When the (11-20) surface of GaAl5 [P-6m2] (5.7 Å film) is calculated with PET-OMAD-S (machine-learned potential), the surface energy is 0.94 J m-2.

We ran DFT (r2SCAN) on the (11-20) surface of SrLaPt2P2 [P-3m1] (8.3 Å film) and found that its average distance from each atom to its closest neighbor is 2.580 Å, its geometric slab thickness excluding atomic radii is 6.391 Å and its minimum atomic pair distance r_min is 2.322 Å.

When a neutral Ir vacancy (next to 6 Ca and 3 Sn) in CaIrSn [P31m] (27-atom cell) is calculated with hybrid DFT (HSE06), the density of states within about 0.4 eV of the Fermi energy is 0.364 states/eV per atom.

We ran MACE-MPA-0 (machine-learned potential) on rhombohedral Ba2Pt6AlP [No. 166] and found that its lowest ω_opt(Γ) (< 0 if imaginary) is 43.71 cm^-1.

We ran hybrid DFT (HSE06) on N substituting for O (site 2 of 3) in BaHfAs2O8 [C2/m] (1 in 24) (remark: doubtful) and found that its calculated largest E_g near the Fermi energy is 2.859 eV.

We ran vdW-DF3-opt1 on triclinic NiCu6 [No. 2] and found that its density of states within about 0.4 eV of the Fermi energy is 0.472 states/eV per atom.

When tetragonal Pd2AgZn [No. 123] is calculated with OFR2, the density of states within about 0.4 eV of the Fermi energy is 0.258 states/eV per atom.

We ran PET-MAD-S 1.6 (machine-learned potential) on ZrTi2Nb6 [C2/m] (remark: without LO-TO splitting) and found that its maximum zone-center phonon frequency (no LO-TO splitting) is 207 cm^-1.

When the (0 0 1) facet of monoclinic TiVO4 [No. 12] (18.5 Å thick film) is calculated with PET-OMat-S (machine-learned potential), the surface energy is 0.66 J m-2.

We ran DFT-PBEsol on orthorhombic Co3Cu4 [No. 44] and found that its average volume per atom is 10.9 A^3/atom.

When the (0 1 0) facet of orthorhombic NbCo6Al5 [No. 65] (12.2 Å thick film) is calculated with DFT (r2SCAN) (remark: doubtful: it includes the strain energy of another functional's geometry), the surface energy is 2.18 J m-2.

When L10 VPt is calculated with BEEF-vdW, the density of states within about 0.2 eV of the Fermi energy is 0.772 states/eV per atom and the average electron speed at the Fermi level is 4.212 10⁵ m/s.